DFT results

α-WCl₆, +4.5% shear strain between [1-100] and [11-20] by LDA (remark: doubtful) => electron effective mass 1.48 mₑ
tetragonal Al₆MnBa [P4/mmm, tetragonal] by MACE-MPA-0 (machine-learned potential) => G_VRH 32.73 GPa, Hill Young's modulus EH 84.07 GPa, elastic stiffness constant C11 115.4 GPa, elastic stiffness constant C12 25.85 GPa, elastic stiffness constant C13 45.77 GPa, elastic stiffness constant C33 122.2 GPa